{"compound": "α-cristobalite SiO2(101) surface with 4.9 single silanol groups per nm²", "system": "band of the rock of CH3 bonded to Mo (mixed with the Mo-C stretch of CH3 bonded to Mo; the lower in wavenumber of 2 such; one mode per cell) at the reacting site after the step O-MoCl4* + AlMe3 → O-MoMeCl3* + AlMe2Cl (earlier: MoCl5 binds at O-H and loses Cl as HCl), 1.6 nm² cell", "method": "r2SCAN+rVV10", "remark": "not checked against measurements; the product may have lower forms", "infrared intensity I⊥ (per cell, field perpendicular to the surface plane) [km/mol]": 4.4}